DFT results

When C12H10N2S2 in P21 is calculated with r²SCAN+rVV10, the electron mass parallel to the b-axis is 5.8 m_e, the electron effective mass m_e* at 10° from a is 22 m_e and the m_e* at 10° from the ab-plane normal is 41 m_e.